DFT results

the Boltzmann equation for a metal (on r²SCAN's electron-phonon coupling, with PBEsol's spin-orbit correction) gives Hf2N3Y in I4/mmm a mean free path of electrons at 300 K in r2SCAN, with any correction for spin-orbit coupling of 5.9 nm, a phonon-limited resistivity at 300 K in r2SCAN, with any correction for spin-orbit coupling of 19.45 μΩ cm, a Drude lifetime of the electrons at 300 K in r2SCAN, with any correction for spin-orbit coupling of 5.7 fs, a ratio of the highest to the lowest resistivity by direction of 1.17 and a phonon-limited resistivity at 300 K along the best direction of 17.55 μΩ cm.

the Boltzmann equation for a metal (on r²SCAN's electron-phonon coupling, with PBEsol's spin-orbit correction) gives Os2ScZr in Fm-3m a mean free path of electrons at 300 K in r2SCAN, with any correction for spin-orbit coupling of 16.1 nm, a phonon-limited resistivity at 300 K of 8.17 μΩ cm, a resistivity at 300 K of a square wire 8 nm wide in r2SCAN, with any correction for spin-orbit coupling of 20.5 μΩ cm, a Drude lifetime of the electrons at 300 K in r2SCAN, with any correction for spin-orbit coupling of 18.1 fs, a ratio of the highest to the lowest resistivity by direction in r2SCAN, with any correction for spin-orbit coupling of 1.00 and a phonon-limited resistivity at 300 K along the best direction in r2SCAN, with any correction for spin-orbit coupling of 8.17 μΩ cm.

phonons alone in r²SCAN, at 300 K gives As2CaPd2 in I4/mmm a mean free path of electrons at 300 K in r2SCAN, with any correction for spin-orbit coupling of 5.7 nm and a phonon-limited resistivity at 300 K of 26.67 μΩ cm.

Measurements on NbB2 (P6/mmm) find a resistivity of 32 μΩ cm (AlB2 type, 298 K). phonons alone in r²SCAN, at 300 K gives AlB2-type niobium diboride in P6/mmm a mean free path of electrons at 300 K in r2SCAN, with any correction for spin-orbit coupling of 6.6 nm and a phonon-limited resistivity at 300 K of 9.95 μΩ cm.

the Boltzmann equation for a metal (on r²SCAN's electron-phonon coupling, with PBEsol's spin-orbit correction) predicts that Hf6N2O in P-31m has a mean free path of electrons at 300 K in r2SCAN, with any correction for spin-orbit coupling of 2.0 nm, a phonon-limited resistivity at 300 K of 132.45 μΩ cm, a resistivity at 300 K of a square wire 8 nm wide in r2SCAN, with any correction for spin-orbit coupling of 164.2 μΩ cm, a Drude lifetime of the electrons at 300 K in r2SCAN, with any correction for spin-orbit coupling of 6.8 fs, a ratio of the highest to the lowest resistivity by direction in r2SCAN, with any correction for spin-orbit coupling of 1.16 and a phonon-limited resistivity at 300 K along the best direction in r2SCAN, with any correction for spin-orbit coupling of 126.46 μΩ cm.

the Boltzmann equation for a metal (on r²SCAN's electron-phonon coupling, with PBEsol's spin-orbit correction) predicts that Au7K3 in Cmmm has a mean free path of electrons at 300 K in r2SCAN, with any correction for spin-orbit coupling of 10.7 nm, a phonon-limited resistivity at 300 K in r2SCAN, with any correction for spin-orbit coupling of 34.08 μΩ cm, a resistivity at 300 K of a square wire 8 nm wide in r2SCAN, with any correction for spin-orbit coupling of 34.7 μΩ cm, a Drude lifetime of the electrons at 300 K in r2SCAN, with any correction for spin-orbit coupling of 12.9 fs, a ratio of the highest to the lowest resistivity by direction of 3.82 and a phonon-limited resistivity at 300 K along the best direction of 18.97 μΩ cm.

phonons alone in r²SCAN, at 300 K gives SiY2 in Cmcm a mean free path of electrons at 300 K in r2SCAN, with any correction for spin-orbit coupling of 10.0 nm and a phonon-limited resistivity at 300 K in r2SCAN, with any correction for spin-orbit coupling of 61.30 μΩ cm.

the Boltzmann equation for a metal (on r²SCAN's electron-phonon coupling, with PBEsol's spin-orbit correction) predicts that Hf2Pd in I4/mmm has a mean free path of electrons at 300 K in r2SCAN, with any correction for spin-orbit coupling of 7.7 nm, a phonon-limited resistivity at 300 K in r2SCAN, with any correction for spin-orbit coupling of 18.07 μΩ cm, a resistivity at 300 K of a square wire 8 nm wide in r2SCAN, with any correction for spin-orbit coupling of 31.3 μΩ cm, a Drude lifetime of the electrons at 300 K in r2SCAN, with any correction for spin-orbit coupling of 12.5 fs, a ratio of the highest to the lowest resistivity by direction of 1.23 and a phonon-limited resistivity at 300 K along the best direction of 16.94 μΩ cm.

the Boltzmann equation for a metal (on r²SCAN's electron-phonon coupling, with PBEsol's spin-orbit correction) gives Ba3Pd4Sb4 in C2/m a mean free path of electrons at 300 K in r2SCAN, with any correction for spin-orbit coupling of 4.4 nm, a phonon-limited resistivity at 300 K of 67.82 μΩ cm, a resistivity at 300 K of a square wire 8 nm wide in r2SCAN, with any correction for spin-orbit coupling of 64.1 μΩ cm, a Drude lifetime of the electrons at 300 K in r2SCAN, with any correction for spin-orbit coupling of 8.8 fs, a ratio of the highest to the lowest resistivity by direction in r2SCAN, with any correction for spin-orbit coupling of 2.74 and a phonon-limited resistivity at 300 K along the best direction in r2SCAN, with any correction for spin-orbit coupling of 45.91 μΩ cm.

Experimentally, Ni3N (hexagonal, P6322) has a resistivity of 75 μΩ cm. phonons alone in r²SCAN, at 300 K predicts that ε-nickel nitride has a mean free path of electrons at 300 K in r2SCAN, with any correction for spin-orbit coupling of 6.1 nm and a phonon-limited resistivity at 300 K of 28.67 μΩ cm.

the Boltzmann equation for a metal (on r²SCAN's electron-phonon coupling, with PBEsol's spin-orbit correction) predicts that NiAs-type scandium monotelluride has a mean free path of electrons at 300 K in r2SCAN, with any correction for spin-orbit coupling of 4.8 nm, a phonon-limited resistivity at 300 K in r2SCAN, with any correction for spin-orbit coupling of 43.59 μΩ cm, a resistivity at 300 K of a square wire 8 nm wide in r2SCAN, with any correction for spin-orbit coupling of 38.3 μΩ cm, a Drude lifetime of the electrons at 300 K in r2SCAN, with any correction for spin-orbit coupling of 11.5 fs, a ratio of the highest to the lowest resistivity by direction of 2.16 and a phonon-limited resistivity at 300 K along the best direction of 27.99 μΩ cm.

phonons alone in r²SCAN, at 300 K predicts that Zr2ZnC in Cmcm has a mean free path of electrons at 300 K in r2SCAN, with any correction for spin-orbit coupling of 6.5 nm and a phonon-limited resistivity at 300 K of 32.82 μΩ cm.

the Boltzmann equation for a metal (on r²SCAN's electron-phonon coupling, with PBEsol's spin-orbit correction) predicts that Zr5Sn3N in P63/mcm has a mean free path of electrons at 300 K in r2SCAN, with any correction for spin-orbit coupling of 3.6 nm, a phonon-limited resistivity at 300 K of 83.01 μΩ cm, a resistivity at 300 K of a square wire 8 nm wide in r2SCAN, with any correction for spin-orbit coupling of 63.7 μΩ cm, a Drude lifetime of the electrons at 300 K in r2SCAN, with any correction for spin-orbit coupling of 9.9 fs, a ratio of the highest to the lowest resistivity by direction in r2SCAN, with any correction for spin-orbit coupling of 2.14 and a phonon-limited resistivity at 300 K along the best direction in r2SCAN, with any correction for spin-orbit coupling of 53.48 μΩ cm.

phonons alone in r²SCAN, at 300 K predicts that Ti2Ge in P-62m has a mean free path of electrons at 300 K in r2SCAN, with any correction for spin-orbit coupling of 6.8 nm and a phonon-limited resistivity at 300 K of 35.87 μΩ cm.

phonons alone in r²SCAN, at 300 K predicts that CrB-type VB in Cmcm has a mean free path of electrons at 300 K in r2SCAN, with any correction for spin-orbit coupling of 14.7 nm and a phonon-limited resistivity at 300 K in r2SCAN, with any correction for spin-orbit coupling of 10.10 μΩ cm.

the Boltzmann equation for a metal (on r²SCAN's electron-phonon coupling, with PBEsol's spin-orbit correction) gives MoW3 in Fm-3m a mean free path of electrons at 300 K in r2SCAN, with any correction for spin-orbit coupling of 17.0 nm, a phonon-limited resistivity at 300 K of 6.57 μΩ cm, a resistivity at 300 K of a square wire 8 nm wide in r2SCAN, with any correction for spin-orbit coupling of 20.5 μΩ cm, a Drude lifetime of the electrons at 300 K in r2SCAN, with any correction for spin-orbit coupling of 17.4 fs, a ratio of the highest to the lowest resistivity by direction in r2SCAN, with any correction for spin-orbit coupling of 1.00 and a phonon-limited resistivity at 300 K along the best direction in r2SCAN, with any correction for spin-orbit coupling of 6.57 μΩ cm.

phonons alone in r²SCAN, at 300 K gives Ag3Cd2K in Cmcm a mean free path of electrons at 300 K in r2SCAN, with any correction for spin-orbit coupling of 18.8 nm and a phonon-limited resistivity at 300 K in r2SCAN, with any correction for spin-orbit coupling of 18.54 μΩ cm.

phonons alone in r²SCAN, at 300 K predicts that N4Sc4Zr in I4/m has a mean free path of electrons at 300 K in r2SCAN, with any correction for spin-orbit coupling of 8.7 nm and a phonon-limited resistivity at 300 K of 27.09 μΩ cm.

phonons alone in r²SCAN, at 300 K predicts that P2Pd2Sr in I4/mmm has a mean free path of electrons at 300 K in r2SCAN, with any correction for spin-orbit coupling of 6.5 nm and a phonon-limited resistivity at 300 K of 23.57 μΩ cm.

the Boltzmann equation for a metal (on r²SCAN's electron-phonon coupling, with PBEsol's spin-orbit correction) gives COs2SiY in Cmcm a mean free path of electrons at 300 K in r2SCAN, with any correction for spin-orbit coupling of 3.9 nm, a phonon-limited resistivity at 300 K of 50.70 μΩ cm, a resistivity at 300 K of a square wire 8 nm wide in r2SCAN, with any correction for spin-orbit coupling of 42.0 μΩ cm, a Drude lifetime of the electrons at 300 K in r2SCAN, with any correction for spin-orbit coupling of 9.6 fs, a ratio of the highest to the lowest resistivity by direction in r2SCAN, with any correction for spin-orbit coupling of 3.03 and a phonon-limited resistivity at 300 K along the best direction in r2SCAN, with any correction for spin-orbit coupling of 32.47 μΩ cm.

phonons alone in r²SCAN, at 300 K gives rock-salt scandium arsenide in Fm-3m a mean free path of electrons at 300 K in r2SCAN, with any correction for spin-orbit coupling of 29.6 nm and a phonon-limited resistivity at 300 K in r2SCAN, with any correction for spin-orbit coupling of 18.31 μΩ cm.

phonons alone in r²SCAN, at 300 K gives Ti2GeN in P63/mmc a mean free path of electrons at 300 K in r2SCAN, with any correction for spin-orbit coupling of 5.7 nm and a phonon-limited resistivity at 300 K in r2SCAN, with any correction for spin-orbit coupling of 19.24 μΩ cm.

the Boltzmann equation for a metal (on r²SCAN's electron-phonon coupling, with PBEsol's spin-orbit correction) gives L21 AlCu2Hf a mean free path of electrons at 300 K in r2SCAN, with any correction for spin-orbit coupling of 9.1 nm, a phonon-limited resistivity at 300 K in r2SCAN, with any correction for spin-orbit coupling of 13.12 μΩ cm, a resistivity at 300 K of a square wire 8 nm wide in r2SCAN, with any correction for spin-orbit coupling of 22.7 μΩ cm, a Drude lifetime of the electrons at 300 K of 11.05 fs, a ratio of the highest to the lowest resistivity by direction in r2SCAN, with any correction for spin-orbit coupling of 1.00 and a phonon-limited resistivity at 300 K along the best direction in r2SCAN, with any correction for spin-orbit coupling of 13.12 μΩ cm.

phonons alone in r²SCAN, at 300 K gives MgZr2 in R-3m a mean free path of electrons at 300 K in r2SCAN, with any correction for spin-orbit coupling of 4.1 nm and a phonon-limited resistivity at 300 K in r2SCAN, with any correction for spin-orbit coupling of 57.74 μΩ cm.